Crystal & Space group & Case & Method & Remark & Result \\
\hline
Al2 Cu1 Pt2 Ti1 & #10 & Fe substitutional on Pt (Fe_Pt) (12-fold site), 1 in 12 & DFT (PBEsol) & - & density of states within about 0.4 eV of the Fermi level 0.494 states/eV per atom; spin polarisation near the Fermi level -13.66 %; largest spin moment on one atom 2.179 μB \\
HfPt2Ni & P4/mmm & Ta substituting for Hf, 1 in 8 & r2SCAN meta-GGA & - & density of states within about 0.4 eV of the Fermi level 0.446 states/eV per atom \\
Ca3 La2 & #166 & neutral H interstitial (H_i), 35-atom cell & HSE06 hybrid DFT & - & density of states within about 0.4 eV of the Fermi level 0.995 states/eV per atom \\
Al5 Mo1 Nb1 Ti1 & #123 & neutral vacancy on the Al sublattice (V_Al) (next to 6 Al, 2 Mo, 2 Nb and 2 Ti), 32-atom cell & HISS & - & density of states within about 0.4 eV of the Fermi level 0.346 states/eV per atom \\
C1 Hf1 N2 Nb3 & #5 & Si substitutional on C (Si_C), 1 in 5 & r2SCAN meta-GGA & - & density of states within about 0.4 eV of the Fermi level 0.396 states/eV per atom \\
L12 TiIr3 & Pm-3m & - & r2SCAN meta-GGA & - & density of states within about 0.4 eV of the Fermi level 0.705 states/eV per atom \\
La2 Mg1 Sn9 & #123 & Pb substitutional on Sn (Pb_Sn) (site 3 of 4), 1 in 18 & r2SCAN meta-GGA & - & density of states within about 0.4 eV of the Fermi level 0.470 states/eV per atom \\
Au2 Nb1 & #191 & Sc substitutional on Nb (Sc_Nb), 1 in 9 & OFR2 & - & density of states within about 0.4 eV of the Fermi level 0.350 states/eV per atom \\
Sn3 Te3 Y10 & #189 & neutral interstitial Te (Te_i), 32-atom cell & MN15-L & - & density of states within about 0.4 eV of the Fermi level 0.755 states/eV per atom \\
TiCuGeSi & P4/nmm & neutral Cu-on-Si antisite, 32-atom cell & r2SCAN+SOC & - & density of states within about 0.4 eV of the Fermi level 0.459 states/eV per atom \\
Ni3 Sn1 & #139 & Bi substitutional on Sn (Bi_Sn), 1 in 8 & DFT (PBEsol) & - & density of states within about 0.4 eV of the Fermi level 0.925 states/eV per atom \\
Sb1 Sc5 Te4 & #87 & S substitutional on Te (S_Te), 1 in 12 & DFT-LDA & - & density of states within about 0.4 eV of the Fermi level 0.655 states/eV per atom \\
Ag1 Al3 Ti2 & #166 & - & DFT-LDA & - & density of states within about 0.4 eV of the Fermi level 0.922 states/eV per atom; largest spin moment on one atom 0.000 μB \\
Si6 Ti1 V2 & #21 & Nb substitutional on vanadium (Nb_V), 1 in 8 & WC & - & density of states within about 0.4 eV of the Fermi level 0.371 states/eV per atom \\
C8 Nb1 Ta4 V3 & #25 & Ge substitutional on C (Ge_C) (site 4 of 6), 1 in 16 & rMS-RPBEl & - & density of states within about 0.4 eV of the Fermi level 0.395 states/eV per atom \\
hcp aluminium & - & substitutional As atom (As_Al), 1 in 36 & r2SCAN meta-GGA & - & density of states within about 0.4 eV of the Fermi level 0.391 states/eV per atom \\
Al1 Cu3 Te4 & #215 & Ga substitutional on Al (Ga_Al), 1 in 4 & r2SCAN+rVV10 & - & density of states within about 0.4 eV of the Fermi level 0.454 states/eV per atom \\
Mg2 Pt9 Ru1 & #123 & - & DFT (PBEsol) & - & density of states within about 0.4 eV of the Fermi level 0.961 states/eV per atom \\
Ca5GaGe2 & I4/mcm & - & DFT-LDA & doubtful: the average over energy may be far from the value at the Fermi level itself, and can even change the other way & density of states within about 0.4 eV of the Fermi level 0.644 states/eV per atom \\
Au3 Sb2 & #14 & neutral interstitial Sb (Sb_i), 30-atom cell & DFT (PBEsol) & doubtful: the cell, or its vacuum, may be too small for this result & density of states within about 0.4 eV of the Fermi level 0.415 states/eV per atom \\
Ca2Cu4Zn3Al & P-4m2 & - & HISS & - & density of states within about 0.4 eV of the Fermi level 0.333 states/eV per atom \\
Co3 Mn2 Ni2 Pt1 & #65 & - & EV93 & - & density of states within about 0.4 eV of the Fermi level 1.236 states/eV per atom; spin polarisation near the Fermi level -29.74 %; largest spin moment on one atom 3.338 μB \\
IrSn2 & Fm-3m & In substituting for Sn, 1 in 16 & DFT (PBEsol) & - & density of states within about 0.4 eV of the Fermi level 0.449 states/eV per atom \\
Pt2 Sn3 & #194 & Fe substitutional on Pt (Fe_Pt), 25% Fe & DFT (PBEsol) & - & density of states within about 0.4 eV of the Fermi level 0.528 states/eV per atom; spin polarisation near the Fermi level -33.45 %; net spin moment of the cell 1.132 μB; largest spin moment on one atom 1.331 μB \\
Cu1 Ni1 Pd4 Sn2 & #47 & Pt substitutional on Pd (Pt_Pd) (site 1 of 3), 6.25% Pt & MVS & - & density of states within about 0.4 eV of the Fermi level 0.372 states/eV per atom \\
TmAl2 & Fd-3m & - & HSE06 hybrid DFT & doubtful: the run may have ended in a false, metastable or unconverged electronic or spin state & density of states within about 0.4 eV of the Fermi level 1.286 states/eV per atom; spin polarisation near the Fermi level -65.55 % \\
ε-trinickel nitride & - & - & DFT-LDA & - & density of states within about 0.4 eV of the Fermi level 0.718 states/eV per atom \\
Al4 W1 & #8 & Sn substitutional on Al (Sn_Al) (site 2 of 7), 1 in 24 & HSE06 hybrid DFT & - & density of states within about 0.4 eV of the Fermi level 0.188 states/eV per atom \\
Cu4 Ga3 Sn1 Sr2 & #115 & neutral vacancy on the Cu sublattice (V_Cu) (site 3 of 3), 30-atom cell & DFT (PBEsol) & - & density of states within about 0.4 eV of the Fermi level 0.472 states/eV per atom \\
Au2 Mg1 Sc1 Si2 & #38 & - & DFT-LDA & - & density of states within about 0.4 eV of the Fermi level 0.314 states/eV per atom \\
Al2 Ba1 Sn2 & #129 & neutral Sn-on-Al antisite (Sn_Al) (4-fold site), 30-atom cell & DFT (PBEsol) & - & density of states within about 0.4 eV of the Fermi level 0.380 states/eV per atom \\
Ag4 Mg6 Y1 & #187 & neutral vacancy on the Mg sublattice (V_Mg) (4-fold site), 33-atom cell & r2SCAN+rVV10 & - & density of states within about 0.4 eV of the Fermi level 0.410 states/eV per atom \\